Calculated properties

We ran r2SCAN+rVV10 on zinc blende GaN with Ca on 16.7% of the cation sites and Zr on 16.7% of the cation sites (stress-free, one quasi-random Ga32Ca8Zr8N48 cell) and found that its V/N_cation is 25.82 Å^3.

We ran RPBE//rev-vdW-DF2 on c-[CCCHCHCH]* → CHCHCHCC* on Mo(111) and found that its reaction barrier measured from the adsorbed reactant is 0.99 eV.

When the gas-phase dissociation AlCl2(OSiH3) → AlCl(OSiH3) + Cl is calculated with r2SCAN-D4//ωB97X-D3(BJ) (remark: not checked against measurements), the bond dissociation energy at 0 K is 4.92 eV.

We ran DFT (r2SCAN) on an O atom (bonded to 2 Ga and 2 Zn at 1.86 to 2.32 Å) in amorphous ternary oxide containing gallium and zinc in a mole ratio of 1 to 1 (defect-free, quenched sample 2) (remark: such values missed their lab check; a learned potential made the glass; the sign means little, as η is near 1) and found that its C_Q(¹⁷O) is -3.33 MHz and its quadrupolar asymmetry is 0.99.

When a Ga atom (bonded to 4 O; 3.61 Å from the defect) at interstitial H (charge -1; as H on metal; nearest metals Zn at 1.7 Å, In at 1.8 Å, In at 2.4 Å, In at 3.1 Å and Zn at 3.6 Å) in amorphous In-Ga-Zn oxide (In:Ga:Zn = 2:1:2) is calculated with HSE06 on r2SCAN geometries (remark: such values missed their lab check; a learned potential made the glass; usually not the lowest form at this charge), the ⁷¹Ga quadrupole coupling constant (C_Q) is 22.1 MHz.

We ran DFT (LDA) on Mg/Hf co-doped rocksalt GaN with 12.5% Mg and 12.5% Hf on the cation sites (stress-free, one quasi-random Ga36Mg6Hf6N48 cell) (remark: not checked against measurements) and found that its a is 4.249 Å.

When an isolated system of one neutral tellurium atom and one neutral lutetium atom (lowest electronic state found, head-on collision, by centre-of-mass energy) is calculated with scalar-relativistic r2SCAN (remark: not checked against measurements), the distance of closest approach at 1 eV is 2.021 Å, the distance of closest approach at 3 eV is 1.948 Å, the distance of closest approach at 10 eV is 1.785 Å, the distance of closest approach at 30 eV is 1.549 Å, the distance of closest approach at 100 eV is 1.250 Å and the distance of closest approach at 300 eV is 0.986 Å.

We ran B2GP-PLYP-D3(BJ)//ωB97X-D3(BJ) on the gas-phase dissociative ionization e⁻ + SbH2(OiPr) → SbH2 + OiPr⁺ (rearranged) + 2 e⁻ (remark: not checked against measurements) and found that its thermodynamic threshold (T = 0 K) is 8.41 eV.

When the gas-phase dissociative ionization e⁻ + SiF2(NHMe) → SiF(NHMe)⁺ + F + 2 e⁻ is calculated with CCSD(T)//ωB97X-D3(BJ) (remark: not checked against measurements), the thermodynamic threshold (T = 0 K) is 13.55 eV.

When an O atom (neighbours Ga at 1.80 Å (which has 3 O), Zn at 1.95 Å (4 O), In at 2.19 Å (6 O); 1.92 Å from the defect) at an O vacancy holding one H (charge 0; as H on metal; the missing O was bonded to 2 In, 1 Ga and 1 Zn; nearest metals Zn at 2.0 Å, In at 2.3 Å, In at 2.3 Å, Ga at 2.3 Å and Ga at 3.3 Å) in amorphous oxide with a metal composition of In:Ga:Zn = 4:1:1 is calculated with LAK on r2SCAN geometries (remark: not checked against measurements; a learned potential made the glass; it may ionize in a larger cell; this form is never the stable one in HSE06), the isotropic ¹⁷O hyperfine constant a_iso is -52.5 MHz, the ¹⁷O hyperfine tensor eigenvalue closest to zero is -40.5 MHz, the ¹⁷O hyperfine tensor eigenvalue of second-largest magnitude is -40.9 MHz and the principal ¹⁷O hyperfine coupling constant of largest magnitude is -76.1 MHz.

When substitutional Ta on one Si site 1.9 Å below the Si-terminated NbSi2(10-12) surface is calculated with BEEF-vdW on rescaled rev-vdW-DF2 geometries (remark: the same calculation in rev-vdW-DF2 missed its lab check on pure metals), the substitutional formation energy E_form (Ta supplied by solid tantalum, Si removed to solid silicon) is 1.64 eV and the energy of segregation from the corresponding site 4.1 Å deep to this site (negative if favorable) is -0.17 eV.

When one In atom filling a single Ti vacancy 4.0 Å beneath the Al-terminated (110) facet of Al3Ti is calculated with RPBE on rescaled rev-vdW-DF2 geometries (remark: the same calculation in rev-vdW-DF2 missed its lab check on pure metals), the energy change on replacing one titanium atom with indium drawn from gaseous InH3 less 3/2 H2, the removed atom going to solid titanium is 0.48 eV.